{"compound": "Ge(110), with one F on each top Ge atom", "system": "etch step F(g) → F (on its neighbour Ge), with the surface's Ge-Ge parted (the first reaction of F• near the Ge-Ge chain bond of (*Ge)(*GeF)2GeF), 1.36 nm² cell", "method": "r²SCAN+rVV10", "remark": "not checked against measurements", "ΔE from the separated reactants to the product [eV]": -3.03}
{"compound": "SiH3Cl* → SiH3* + Cl* on Si-terminated C54-TiSi2(111) with 5.9 I/nm² preadsorbed", "system": "1.36 nm² cell", "method": "optB88-vdW//rev-vdW-DF2", "remark": "not checked against measurements; the surface itself rearranges; the layer has a lower arrangement that the search missed", "ΔE of reaction with adsorbates at infinite separation [eV]": -0.03}
{"compound": "biaxially strained (−1.5%) clean Si(001)-(2×1)", "system": "reaction Bi (adatom) + Si (top layer) → Bi (top layer) + Si (adatom) (an adatom's exchange into the top layer), 2.29 nm² cell", "method": "rev-vdW-DF2//r²SCAN+rVV10", "remark": "not checked against measurements", "energy change of the reaction [eV]": -0.13}
{"compound": "the reaction I2* → 2 I* on Si-terminated MnP-type RhSi(011) (axes b < a < c) precovered with 8.8 Cl per nm²", "system": "1.58 nm² cell", "method": "optB88-vdW//rev-vdW-DF2", "remark": "not checked against measurements", "ΔE of reaction with adsorbates at infinite separation [eV]": -1.16}
{"compound": "the reaction HI* → H* + I* on Ir(111) precovered with 2.9 CH2CHCH2 per nm²", "system": "1.03 nm² cell", "method": "r²SCAN+rVV10//rev-vdW-DF2", "remark": "not checked against measurements; an adsorbed state may be short-lived", "ΔE of reaction with adsorbates at infinite separation [eV]": -1.95}
{"compound": "InN (11-20) surface, otherwise clean", "system": "reaction NH2* → NH* + H* (decomposition of an adsorbed fragment; the group's H moves to a surface N atom that is three or more bonds from its site, and its N atom bonds to a surface In atom that is two bonds from its site) at two bonded surface atoms (In-NH2 and N-H), 1.40 nm² cell", "method": "rev-vdW-DF2//r²SCAN+rVV10", "remark": "not checked against measurements", "energy change of the reaction [eV]": 0.74, "energy of reaction to the product, lowest-energy site found [eV]": 0.22}
{"compound": "the reaction Al(Me-amd)Cl* → AlCl* + Me-amd* on Al/Ru-terminated RuAl(110)", "system": "Me-amd: N,N'-dimethylacetamidinate", "method": "rev-vdW-DF2", "remark": "this method puts whole depositions too far uphill", "ΔE of reaction with adsorbates at infinite separation [eV]": 0.02}
{"compound": "cleavage of Si3H8* into SiH3SiHSiH3* + H* on a NiSi2(111) slab terminated by Si and pre-covered by 1.7 PF3 per nm²", "system": "1.15 nm² cell", "method": "r²SCAN+rVV10//rev-vdW-DF2", "remark": "not checked against measurements; an adsorbed state may be short-lived", "ΔE of reaction with adsorbates at infinite separation [eV]": -1.08}
{"compound": "C2H6* → C2H5* + H* on D0₂₃-ZrAl3(110), Al-terminated", "method": "r²SCAN+rVV10//rev-vdW-DF2", "remark": "not checked against measurements", "ΔE of reaction with adsorbates at infinite separation [eV]": 0.17}
{"compound": "amorphous SiBCN (hydrogen content 8 at.%, cell composition Si28B24N54C8H10)", "system": "reaction Si-C + CH3OH → Si-OCH3 + H-C of one molecule with one Si-C bond, at one 1.93 Å bond picked for a low transition state, with the attacked Si bonded to 3 N and 1 C, and the leaving C to 2 B and 2 Si at angles of 95°, 112° and 129° to the bond", "method": "r²SCAN on r²SCAN+rVV10 geometries", "remark": "the same calculation in r2SCAN+rVV10 missed its lab check on reaction energies; the glass is a bond-switching model; other bonds change too; this glass's gap and easiest reactions may be those of defects", "ΔE_rxn (vs. free molecule + empty glass, negative = favourable) [eV]": -0.03}
{"compound": "fluorinated α-Al2O3 (0001) surface with an F coverage of 10.2 nm⁻²", "system": "ligand transfer F* + Ga(CH3)3 → CH3* + GaF(CH3)2, which hands CH3 to a top Al atom (originally bonded to 2 O and 2 F), 1.37 nm² cell", "method": "HSE06-D3(BJ)//r²SCAN+rVV10", "remark": "not checked against measurements; the starting site has a lower form", "energy of the separated products relative to the separated reactants [eV]": 0.29}
{"compound": "decomposition of chemisorbed or physisorbed CH3CCH to surface-bound CH2CCH and H on Hf/N-terminated HfN(100)", "method": "optB88-vdW//rev-vdW-DF2", "remark": "not checked against measurements", "ΔE of reaction with adsorbates at infinite separation [eV]": -0.31}
{"compound": "ZnSnO3 glass", "system": "reaction Sn-O + HF → Sn-F + H-O of one molecule with one Sn-O bond, at one 2.04 Å bond picked as typical, with the attacked Sn bonded to 6 O, and the leaving O to 2 Sn and 1 Zn at angles of 127° and 128° to the bond", "method": "r²SCAN+rVV10", "remark": "this method missed its lab check on reaction energies; a learned potential made the glass; other bonds change too; the search is unsure in glasses with a metal; the molecule falls apart with no barrier; the attacked bond doesn't fully break; includes a lasting rearrangement of the glass", "ΔE_rxn (vs. free molecule + empty glass, negative = favourable) [eV]": -0.15}
{"compound": "reaction OH* → H* + O* on Si-terminated IrSi(011) (axes b < a < c) precovered with 15.3 Si per nm²", "system": "1.57 nm² cell", "method": "r²SCAN+rVV10//rev-vdW-DF2", "remark": "not checked against measurements; the surface itself rearranges; the layer is metastable", "ΔE of reaction with adsorbates at infinite separation [eV]": -0.90}
{"compound": "HCHO(ads) → HCO(ads) + H(ads) on Mo(110) at a (CH3)3CN precoverage of 2.9 nm⁻²", "system": "1.75 nm² cell", "method": "RPBE//rev-vdW-DF2", "remark": "not checked against measurements", "ΔE of reaction with adsorbates at infinite separation [eV]": -0.40}
{"compound": "CH3OH* → CH2OH* + H* on Ru(0001) at a p-cymene precoverage of 0.6 nm⁻²", "system": "1.59 nm² cell, cymene: p-cymene", "method": "rev-vdW-DF2", "remark": "not checked against measurements", "ΔE of reaction with adsorbates at infinite separation [eV]": -0.24}
{"compound": "Rh(111) surface step HCHO(a) → CH2(a) + O(a) (1.9 MeCp/nm² preadsorbed)", "system": "1.57 nm² cell", "method": "rev-vdW-DF2", "remark": "not checked against measurements", "ΔE of reaction with adsorbates at infinite separation [eV]": -0.27}
{"compound": "Si0.5Ge0.5(100)-(2×1), with one H on each dimer atom", "system": "etch step H(g) → H (on the site's neighbour Ge), with the surface's Ge-Ge parted (the first reaction of H• near the Ge-Ge back bond of (*Ge)(*Si)GeH2; once the site has reacted with 1 H2), near the site: one Ge that starts bonded to Si at 2.39, Ge at 2.43, Ge at 2.44 and Ge at 2.45 Å, 1.22 nm² cell", "method": "RPBE//r²SCAN+rVV10", "remark": "not checked against measurements; one random arrangement of the alloy", "reaction energy ΔEr (product relative to isolated reactants) [eV]": -0.81}
{"compound": "surface reaction CH2C(O)CCHCHC(ads) + O(ads) → CHC(O)CCHCHC(ads) + OH(ads) on Pt(111)", "method": "RPBE//rev-vdW-DF2", "remark": "not checked against measurements", "ΔE of reaction with adsorbates at infinite separation [eV]": -0.20}
{"compound": "dissociation of adsorbed SiClCH3 into adsorbed SiCH3 and Cl on Ni/Si-terminated NiSi(010) (b < a < c setting)", "method": "RPBE//rev-vdW-DF2", "remark": "not checked against measurements", "ΔE of reaction with adsorbates at infinite separation [eV]": -0.32}
{"compound": "O loss from WO2* to give WO* and O* on the Si-terminated (112) facet of tetragonal-phase WSi2 already covered by 12.1 O adatoms per nm²", "system": "1.24 nm² cell", "method": "RPBE//rev-vdW-DF2", "remark": "this method puts whole depositions too far uphill; the surface itself rearranges; the layer rearranges into a higher form than its reference, and a lower one may exist; an adsorbed state may be short-lived; may include a further rebuilding of the surface", "ΔE of reaction with adsorbates at infinite separation [eV]": 1.43}
{"compound": "m-HfO2(-111) surface with mixed hydroxylation, 2.3 bridging and 2.3 terminal OH per nm²", "system": "reaction O-H* + O-AlMe(OiPr)* → (O)2Al(OiPr)* + CH4 (later ligand exchange; following O-H* + AlMe2(OiPr) → O-AlMe(OiPr)* + CH4; the grafted Al is bonded to one O and one OH of the surface), 1.31 nm² cell", "method": "rev-vdW-DF2//r²SCAN+rVV10", "remark": "not checked against measurements", "net reaction energy to the desorbed, separated products [eV]": 0.83, "energy of reaction to the adsorbed products (desorption not included) [eV]": 0.67, "desorption energy E_des (gaseous product) [eV]": 0.16}
{"compound": "hydroxylated m-ZrO2(-111) with 4.5 bridging OH groups per nm²", "system": "reaction O-Zr(C5H5)(NMe2)2* → O-ZrH(C5H5)(NMe2)* + MeN=CH2 (β-hydride elimination; following O-H* + ZrCp(NMe2)3 → O-Zr(C5H5)(NMe2)2* + HNMe2; the grafted Zr is bonded to two O of the surface), 1.33 nm² cell", "method": "RPBE//r²SCAN+rVV10", "remark": "not checked against measurements", "net reaction energy to the desorbed, separated products [eV]": 0.53, "energy of reaction to the adsorbed products (desorption not included) [eV]": 0.74, "desorption energy E_des (gaseous product) [eV]": -0.21}
{"compound": "Pd(111) with 1.0 F/nm² on the terrace", "system": "etch step *PdF + *F → PdF2(g) (the Pd is an adatom, and takes F from the terrace), 1.05 nm² cell", "method": "rev-vdW-DF2//r²SCAN+rVV10", "remark": "not checked against measurements; its electronic state is in doubt", "ΔE_rxn before desorption of the products [eV]": -0.79}